DFT-PBEsol run on Y2ScTe4 in C2/m finished: density = 5.72 g/cm^3, formation energy ΔEcp relative to the most competing phases = 28 meV/atom, total density of states (TDOS) at EF = 0.47 per eV per atom
r2SCAN+rVV10 run on RbLiCdTe₂ in I4̄m2, #119 finished: aa component of the lattice thermal conductivity tensor at 300 K (BTE with r2SCAN force constants) = 1.30 W/(m K), b-axis κl at T = 300 K obtained by solving the BTE with the r²SCAN functional = 1.30 W/(m K), lattice thermal conductivity along the c axis at 300 K (BTE, r2SCAN) = 0.72 W/(m K), thermal-conductivity-weighted median phonon mean free path at 300 K from r2SCAN BTE calculations = 17.1 nm, Tr(κL)/3 of the isotopically pure material at 300 K (BTE, r2SCAN functional) = 1.12 W/(m K), four-phonon (4ph) share of scattering among the phonons responsible for heat transport at 300 K from the Peierls–Boltzmann equation in r2SCAN = 21.0 %
r2SCAN+rVV10 run on ordered Mg₀.₇₅Zn₀.₂₅O in Pmn2₁, #31 finished: bulk modulus K = 132 GPa
DFT-r2SCAN run on ZnGaAsS in R3m finished: aa component of the lattice thermal conductivity tensor at 300 K (BTE with r2SCAN force constants) = 20.41 W/(m K), b-axis κl at T = 300 K obtained by solving the BTE with the r²SCAN functional = 20.41 W/(m K), lattice thermal conductivity along the c axis at 300 K (BTE, r2SCAN) = 19.94 W/(m K), thermal-conductivity-weighted median phonon mean free path at 300 K from r2SCAN BTE calculations = 196.8 nm, Tr(κL)/3 of the isotopically pure material at 300 K (BTE, r2SCAN functional) = 20.83 W/(m K), four-phonon (4ph) share of scattering among the phonons responsible for heat transport at 300 K from the Peierls–Boltzmann equation in r2SCAN = 9.7 %